Experiment gives CoO (Fm-3m) a formation enthalpy of -56.9 kcal/mol, or -1.23 eV/atom (298 K). Calculations on wurtzite CoO in P63mc, No. 186 with r2SCAN+U+rVV10 yield an enthalpy of formation of -1.19 eV/atom.

Calculations on CuRh2O4 in Fd-3m with PBE yield an enthalpy of formation of -0.66 eV/atom.